DFT results

Task: estimate the MS-B86bl result for Mg₃Sc₄Hf in P4/mmm, #123.
Answer: volume 23.9 Å³/atom

Task: estimate the r2SCAN meta-GGA result for InAl₄As₄P in R3m, #160.
Answer: density 3.922 g/cm³, mean distance to the nearest neighbour 2.448 Å, lattice constant a 4.043 Å, lattice constant c 49.65 Å and mean distance from the P site to its 4 nearest neighbours 2.426 Å

Q: What does rSCAN give for BaSr₂In₃Sn₃H₃ in R3, #146?
A: The calculated smallest direct gap is 0.778 eV.

Task: estimate the HSE12s result for SrLaAu₂P₂ in P3̄m1, #164 (uniaxial [112̄0] strain of -3.6%, laterally clamped).
Answer: density of states within about 0.2 eV of the Fermi level 0.306 states/eV per atom, energy relative to the unstrained cell 16.82 meV/atom and uniaxial stress, positive in tension -6.800 GPa

Q: What does HSE06 hybrid DFT give for HfRu₂In in P4/mmm, #123?
A: The lowest optical phonon at the zone centre (negative if imaginary) is 109.3 cm⁻¹.

Task: estimate the rSCAN result for CsRb₂At₃ in P3̄m1, #164 ((0001) in-plane biaxial strain of +1%, no out-of-plane cell relaxation).
Answer: energy relative to the unstrained cell 0.635 meV/atom and mean in-plane stress, positive in tension 0.185 GPa

Q: What does HSE06 hybrid DFT give for HfNbFe in Imma, #74 (lattice fixed to that of TaNbFe)?
A: The lowest optical phonon at the zone centre (negative if imaginary) is 67.39 cm⁻¹.

Task: estimate the PET-OMat-S (machine-learned potential) result for HfTi₂Si₆ in C222, #21.
Answer: volume 14.9 Å³/atom

Task: estimate the PET-OMat-S (machine-learned potential) result for Ca₂Ni₃ in P3̄m1, #164.
Answer: shear modulus (Hill average) 22.61 GPa, Young's modulus (Hill average) 56.92 GPa, elastic constant C11 116.2 GPa, elastic constant C12 40.74 GPa, elastic constant C13 7.20 GPa and elastic constant C33 52.25 GPa

Task: estimate the r2SCAN meta-GGA result for Cs₂AgTlCl₅F in I4mm, #107.
Answer: volume 28.0 Å³/atom

Task: estimate the HSE06 hybrid DFT result for InSnSb2 in Cmmm (on the lattice of AuSnSb2) (remark: doubtful).
Answer: mean Fermi velocity 9.411 10⁵ m/s

Task: estimate the rVV10 result for Al₂S₂BrI in Pmm2, #25.
Answer: shear modulus (Hill average) 22.26 GPa, Young's modulus (Hill average) 53.78 GPa and Poisson's ratio (Hill average) 0.208